Calculated properties

Formula	Space group	System	Functional	Lowest optical phonon frequency at Γ (imaginary shown as negative) [cm^-1]
ordered Sn0.125Ge0.125Si0.75	Pmm2	at a pressure of 2 GPa	GFN1-xTB (tight binding)	37.93